Computed values

We ran r2SCAN+U+rVV10 on HfTiI6 [No. 12] and found that its Ti-projected spin moment magnitude from a calculation with spin-orbit coupling is 1.53 μ_B. We ran r2SCAN+U on Ca2MnTaO6 [P-1] and found that its Mn-projected spin moment magnitude from a calculation with spin-orbit coupling is 3.29 μ_B. When TiTa2Se4S2 [No. 156] is calculated with r2SCAN+rVV10, the Ta-projected spin moment magnitude from a calculation with spin-orbit coupling is 0.32 μ_B and the total spin magnetic moment with spin-orbit coupling is 1.24 μB per formula unit. When MnAlTe4 [No. 10] is calculated with r2SCAN+rVV10, the Mn-projected spin moment magnitude from a calculation with spin-orbit coupling is 3.50 μ_B and the Te-projected spin moment magnitude from a calculation with spin-orbit coupling is 0.12 μ_B. When Li6Yb(BO3)3 [No. 14] is calculated with DFT-r2SCAN, the Yb-projected spin moment magnitude from a calculation with spin-orbit coupling is 0.85 μ_B and the total spin magnetic moment with spin-orbit coupling is 0.92 μB per formula unit. We ran DFT-r2SCAN on Fe2NiPt5 [No. 55] and found that its Fe-projected spin moment magnitude from a calculation with spin-orbit coupling is 3.51 μ_B, its Ni-projected spin moment magnitude from a calculation with spin-orbit coupling is 1.01 μ_B, its Pt-projected spin moment magnitude from a calculation with spin-orbit coupling is 0.45 μ_B and its total spin magnetic moment with spin-orbit coupling is 9.94 μB per formula unit. We ran r2SCAN+rVV10 on Rb2EuCdBi2 [No. 115] and found that its Eu-projected spin moment magnitude from a calculation with spin-orbit coupling is 6.84 μ_B. We ran r2SCAN+rVV10 on Cs2NaYbCl6 [No. 225] and found that its Yb-projected spin moment magnitude from a calculation with spin-orbit coupling is 0.82 μ_B. We ran r2SCAN+U on KSr2PuO5 [Immm] and found that its Pu-projected spin moment magnitude from a calculation with spin-orbit coupling is 2.57 μ_B. When GdI2Cl [No. 12] is calculated with r2SCAN+rVV10, the Gd-projected spin moment magnitude from a calculation with spin-orbit coupling is 6.93 μ_B. We ran r2SCAN+rVV10 on CsAgPaTe3 [No. 11] and found that its Pa-projected spin moment magnitude from a calculation with spin-orbit coupling is 0.95 μ_B. When Sr3Fe2IrO9 [No. 12] is calculated with r2SCAN+U, the Fe-projected spin moment magnitude from a calculation with spin-orbit coupling is 3.85 μ_B and the Ir-projected spin moment magnitude from a calculation with spin-orbit coupling is 1.05 μ_B. When Mn2Pd4GaSb [No. 166] is calculated with DFT-r2SCAN, the Mn-projected spin moment magnitude from a calculation with spin-orbit coupling is 4.13 μ_B and the total spin magnetic moment with spin-orbit coupling is 8.88 μB per formula unit. We ran DFT-r2SCAN on Ni6PtGa [No. 187] and found that its Ni-projected spin moment magnitude from a calculation with spin-orbit coupling is 0.58 μ_B, its Pt-projected spin moment magnitude from a calculation with spin-orbit coupling is 0.32 μ_B and its total spin magnetic moment with spin-orbit coupling is 3.43 μB per formula unit. We ran r2SCAN+U on Mg2InWO6 [P1] and found that its W-projected spin moment magnitude from a calculation with spin-orbit coupling is 0.40 μ_B and its total spin magnetic moment with spin-orbit coupling is 0.96 μB per formula unit. We ran r2SCAN+rVV10 on FeNbTe4 [No. 31] and found that its Nb-projected spin moment magnitude from a calculation with spin-orbit coupling is 0.29 μ_B and its total spin magnetic moment with spin-orbit coupling is 1.11 μB per formula unit. We ran DFT-r2SCAN on Ti2AuZn [No. 47] and found that its Ti-projected spin moment magnitude from a calculation with spin-orbit coupling is 0.76 μ_B. We ran DFT-r2SCAN on KFeIrP2 [I-4m2] and found that its Fe-projected spin moment magnitude from a calculation with spin-orbit coupling is 2.20 μ_B. When NiPtTeO6 [No. 102] is calculated with r2SCAN+U, the Ni-projected spin moment magnitude from a calculation with spin-orbit coupling is 1.68 μ_B. We ran DFT-r2SCAN on La2MnIr3Si4 [No. 115] and found that its Mn-projected spin moment magnitude from a calculation with spin-orbit coupling is 3.39 μ_B. We ran r2SCAN+rVV10 on Tl2NbBr6 [No. 14] and found that its Nb-projected spin moment magnitude from a calculation with spin-orbit coupling is 0.68 μ_B and its total spin magnetic moment with spin-orbit coupling is 1.00 μB per formula unit. We ran DFT-r2SCAN on HfTiSn [No. 194] and found that its Ti-projected spin moment magnitude from a calculation with spin-orbit coupling is 0.34 μ_B. When Sr4MnTaO8 [No. 65] is calculated with r2SCAN+U, the Mn-projected spin moment magnitude from a calculation with spin-orbit coupling is 3.36 μ_B. We ran DFT-r2SCAN on Sc4Co2PtZn [No. 166] and found that its Co-projected spin moment magnitude from a calculation with spin-orbit coupling is 1.50 μ_B.